Calculated properties

When tetragonal HfTaNbC3 (No. 107) is calculated with PW91 (remark: doubtful: it includes the strain energy of another functional's geometry), the ΔE_f is -0.78 eV atom⁻¹.

When monoclinic LuGaO3 (No. 12) is calculated with PBEsol, the ΔE_f is -2.75 eV atom⁻¹.

We ran SCAN on corundum-type indium(III) oxide (remark: doubtful: it includes the strain energy of another functional's geometry) and found that its ΔE_f is -1.85 eV atom⁻¹. When In2O3 (R-3c) is measured, the formation enthalpy is -925.92 kJ/mol (α, 298 K).

When rhombohedral BeGeAs2 (No. 160) is calculated with PBEsol (remark: doubtful: it includes the strain energy of another functional's geometry), the ΔE_f is -0.07 eV atom⁻¹.

When Zr2SO3 (Pmn21) is calculated with PBEsol, the ΔE_f is -2.85 eV atom⁻¹.

When a nanosheet of monoclinic LiBiCl4 (No. 12) (1-layer slab) is calculated with PET-OMat-S (machine-learned potential) (remark: doubtful: it includes the strain energy of another functional's geometry), the ΔE_f is -1.42 eV atom⁻¹.

We ran PBEsol on orthorhombic TiGe3O8 (No. 71) and found that its ΔE_f is -1.99 eV atom⁻¹.

We ran LDA on AuCl (I41/amd) and found that its ΔE_f is -0.25 eV atom⁻¹. Experimentally, AuCl (I41/amd) has a formation enthalpy of -35 kJ/mol (298 K).

We ran PBE on Sc2TiSiO7 (Cm) and found that its ΔE_f is -3.23 eV atom⁻¹.

We ran PBE+D3(BJ) on monoclinic Ga3Al3As2Sb4 (No. 8) (remark: doubtful: it includes the strain energy of another functional's geometry) and found that its ΔE_f is -0.15 eV atom⁻¹.

We ran PBEsol on monoclinic GaAl2N3 (No. 8) and found that its ΔE_f is -1.22 eV atom⁻¹.

When CsCl-type CsH (Pm-3m) is calculated with r2SCAN (remark: doubtful: it includes the strain energy of another functional's geometry), the ΔE_f is -0.25 eV atom⁻¹. Experiment gives CsH (Fm-3m) a formation enthalpy of -13 kcal/mol.

We ran SevenNet-0+D3(BJ) (machine-learned potential) on a nanosheet of rhombohedral InTe (indium monotelluride) (No. 160) (1-layer slab) and found that its ΔE_f is -0.19 eV atom⁻¹.

We ran PBE on triclinic Ta5NbC2N (No. 1) and found that its ΔE_f is -0.72 eV atom⁻¹.

When orthorhombic Cu3TaTe2Se2 (No. 35) is calculated with PBEsol, the ΔE_f is -0.35 eV atom⁻¹.

We ran PET-MAD-S 1.6 (machine-learned potential) on monoclinic Li4La4Si5Ge (No. 8) and found that its ΔE_f is -0.70 eV atom⁻¹.

We ran PBE on cubic LaBi3 (No. 221) and found that its ΔE_f is -0.56 eV atom⁻¹.

We ran r2SCAN on rhombohedral ordered Si0.125Ge0.875 (No. 146) and found that its ΔE_f is 0.19 eV atom⁻¹.

When trigonal ordered Ge0.75Si0.25 (No. 156) is calculated with AM05 (remark: doubtful: it includes the strain energy of another functional's geometry), the ΔE_f is 0.04 eV atom⁻¹.

We ran PBEsol on Ge3Si7 (Imm2) (remark: doubtful: it includes the strain energy of another functional's geometry) and found that its ΔE_f is 0.02 eV atom⁻¹.

When t-hafnia is calculated with rSCAN (remark: doubtful: it includes the strain energy of another functional's geometry), the ΔE_f is -3.78 eV atom⁻¹. As measured, HfO2 (phase not stated) has a formation enthalpy of -271.1 kcal/mol (298 K).

We ran PBE on orthorhombic TaVN2 (No. 44) and found that its ΔE_f is -1.16 eV atom⁻¹.

We ran PBE on CdSnAsP (I212121) and found that its ΔE_f is -0.13 eV atom⁻¹.

We ran PET-MAD-S 1.6 (machine-learned potential) on monoclinic Ge2Sb2SeSTe3 (No. 8) and found that its ΔE_f is -0.08 eV atom⁻¹.

When cubic CaSn3Te4 (No. 221) is calculated with PBEsol, the ΔE_f is -0.62 eV atom⁻¹.

When monoclinic ZrSnS4 (No. 12) is calculated with PBE+D3(BJ), the ΔE_f is -1.05 eV atom⁻¹.

When Hf3SSe3Te2 (Cm) is calculated with r2SCAN+D3(BJ), the ΔE_f is -1.42 eV atom⁻¹.

We ran PBEsol on tetragonal ThGe2 (thorium digermanide) (No. 141) and found that its ΔE_f is -0.58 eV atom⁻¹.

We ran MACE-MPA-0+D3(BJ) (machine-learned potential) on a nanosheet of tetragonal LiOH (lithium hydroxide) (No. 129) (1-layer slab) and found that its ΔE_f is -1.69 eV atom⁻¹.

We ran PBE on a sheet of SnPtSSe3 (Pm) (1 layer) (remark: doubtful: it includes the strain energy of another functional's geometry) and found that its ΔE_f is -0.37 eV atom⁻¹.

We ran r2SCAN on Pb3Sn2Se4S (Cm) and found that its ΔE_f is -0.56 eV atom⁻¹.

We ran r2SCAN on IrTe2 (C2/m) (remark: doubtful: it includes the strain energy of another functional's geometry) and found that its ΔE_f is -0.35 eV atom⁻¹.